First-principles data

## Ca2WO5 (C2), (001) surface, 21.5 Å film
SevenNet-0 (machine-learned potential) results
surface energy γ: 0.62 J/m^2

## orthorhombic TiCu₂ (Cmcm), (100) face, 11.8 Å thick film
r2SCAN+D3(BJ)-ATM results
surface energy γ: 2.63 J/m^2

## MgNiP (P4/nmm), (100) surface, 11.3 Å film
HSE06 results
remark: doubtful: it includes the strain energy of another functional's geometry
surface energy γ: 1.16 J/m^2

## cubic ScHfIrPd (F4̄3m), (110) face, 9.2 Å thick film
HSE06 results
remark: doubtful: it includes the strain energy of another functional's geometry
surface energy γ: 1.48 J/m^2

## orthorhombic NiYb (Pnma), (010) face, 5.8 Å thick film
HSE06 results
remark: doubtful: it includes the strain energy of another functional's geometry
surface energy γ: 0.99 J/m^2

## Mg6Ir2Rh (P-3m1), (0001) surface, 8.4 Å film
PBEsol results
surface energy γ: 1.19 J/m^2

## monoclinic V₁₀Mn (C2/m), (001) face, 4.9 Å thick film
r²SCAN results
remark: doubtful
surface energy γ: 2.59 J/m^2

## rhombohedral W₃Mo₂ (R3̄m), (0001) face, 4.5 Å thick film
EAM (force field) results
surface energy γ: 3.35 J/m^2

## tetragonal YOs₂Si₂ (I4/mmm), (100) face, 8.2 Å thick film
vdW-DF3-opt1 results
remark: doubtful: it includes the strain energy of another functional's geometry
surface energy γ: 2.65 J/m^2

## tetragonal ScPtIn₂ (I4/mmm), (100) face, 9.0 Å thick film
PBEsol results
surface energy γ: 1.02 J/m^2

## rhombohedral BaCoF₆ (R3̄m), (112̄0) face, 10.9 Å thick film
MACE-MPA-0 (machine-learned potential) results
surface energy γ: 0.19 J/m^2

## trigonal In₃AlN₃P (P3m1), (112̄0) face, 7.1 Å thick film
PBEsol results
surface energy γ: 0.65 J/m^2